Computed values

When a thin (11-20)-oriented layer of TiAuAl (thickness ~9 Å, Cd replacing the outermost Al atoms) is calculated with LDA, the work function is 4.99 eV. We ran HSE06 on the (10-11) surface of RaCa2Sb2 (P-3m1) (11.9 Å film) and found that its mean distance to the nearest neighbour is 3.236 Å, its distance between the film's outermost nuclei is 9.957 Å and its shortest distance between two atoms is 3.096 Å.